{"formula": "cubic CaS(100)/monoclinic Ga2Se3(010) heterointerface", "xc": "r2SCAN+rVV10 with HSE06 band edges", "valence offset (film less substrate) [eV]": -1.10, "conduction offset (film less substrate) [eV]": 0.243}
{"formula": "Im-3m Nb(110) on I41/a SrWO4(001), fit 4", "xc": "r2SCAN+rVV10 with HSE06 band edges", "remark": "this method failed a lab check: a barrier's change between two metals on one substrate", "electron barrier [eV]": 1.12, "hole barrier [eV]": 4.83}
{"formula": "VCrSi4", "sg": "P2", "case": "(010) surface", "xc": "DFT-r2SCAN", "surface energy [J/m²]": 1.92}
{"formula": "1L BiOCl on a NiTe2 electrode", "xc": "r2SCAN+rVV10", "unrelaxed work of separation [J/m²]": 0.230, "spacing [Å]": 3.39, "work function of the contact [eV]": 4.66, "change of vacuum level on adding the sheet [eV]": -0.00636}
{"formula": "monolayer MoSSe stacked on monolayer ZrSe2", "xc": "r2SCAN+rVV10 with HSE06 band edges", "electron barrier from the lower sheet into the upper [eV]": 1.22}
{"formula": "rhombohedral TlBiS2(10-14)/half-Heusler YNiSb(110)", "xc": "r2SCAN+rVV10", "work of separation [J/m²]": 1.46, "shortest distance across [Å]": 2.31, "interface dipole [eV]": 0.0886}
{"formula": "FeCo3Al2", "sg": "P4/mmm", "xc": "DFT-r2SCAN", "shear modulus [GPa]": 125, "Young's modulus [GPa]": 307}
{"formula": "fcc Al(100)/bcc Cr(100)", "xc": "r2SCAN+rVV10", "work of separation [J/m²]": 3.36, "shortest distance across [Å]": 2.50, "contact potential [eV]": 0.526}
{"formula": "Au(111)/zircon-type HfSiO4(101) interface", "xc": "r2SCAN+rVV10", "remark": "this method failed a lab check: a work of adhesion's change between two substrates", "work of separation [J/m²]": 0.940, "work of adhesion (at most twice the metal's surface energy) [J/m²]": 0.938, "contact angle [degrees]": 104}
{"formula": "BaBi2Ta2O9", "sg": "I4/mmm", "xc": "DFT-r2SCAN", "formation energy [eV per atom]": -2.56}
{"formula": "monolayer MoSeS stacked on monolayer MoSe2", "xc": "r2SCAN+rVV10", "binding energy [meV/Å²]": 17.4, "spacing [Å]": 3.46, "interface dipole [eV]": 0.0704}
{"formula": "tetragonal Hf5Te4(110)/rhombohedral MgPdF6(11-20)", "xc": "r2SCAN+rVV10", "shortest distance across [Å]": 1.88, "interface dipole [eV]": -4.29}